* alpha-quartz silica in No. 154, Hf_{Si}-F_{O}, net spin moment: 0 μB for charge +1, 1 μB for charge 0, metastable defect configuration for charge +1: HSE06 hybrid DFT (remark: it has rearranged away from the named sites; one charge is never the lowest (negative U); one vibration describes it poorly; such values missed their lab check) electron–phonon coupling strength (Huang–Rhys factor) in charge state +1, from the geometry of charge state 0 110, ħω_eff, charge state q = +1, along the +1/0 configuration coordinate 33 meV, ħω_eff, charge state q = 0, along the +1/0 configuration coordinate 31 meV, emission FWHM at 0 K for hole capture in charge state 0 0.72 eV
* SiH₂F₂* dissociation to SiH₂F* + F* at the (111) surface of platinum: harmonic transition-state theory on RPBE//rev-vdW-DF2 (remark: it probably has a faster way to split; only an estimate, as no saddle converged; a reactant or product has no intact minimum) 300 °C reverse rate constant per site at unit coverages, log10(k/s⁻¹) 13.1